compound  space group  system  method  calculated smallest direct gap [eV]
stannite CdCu2SiTe4  I-42m, tetragonal  -  DFT (LDA)  0.260
orthorhombic AlInPSb  P2221, orthorhombic  -  DFT-PBEsol  0.259
In3GaP3As  Amm2  +1% biaxial strain in the (001) plane  DFT (LDA)  0.308
Zr2Pt2SnSi  R3m  -  DFT-HSE06  1.857